Calculated properties

Formula  System  Functional  Remark  Defect charge stable across the Si bandgap [e]
SiO2 on Si(001) (model 3)  Si dangling bond (backed by three Si, a centre of the Pb family) with N in place of the Si near the interface, 0.9 Å into the Si from interface 1  DFT (r2SCAN)  one site in one model; shallow levels aren't counted  0.00